- ScIn3GaN5(100) (space group Imm2, No. 44), 5.2 Å film: HSE06 hybrid DFT (remark: doubtful: the cells may differ in a second way, such as a distortion that only some of them made, so their differences needn't come from the stated change) calculated smallest direct gap 0.866 eV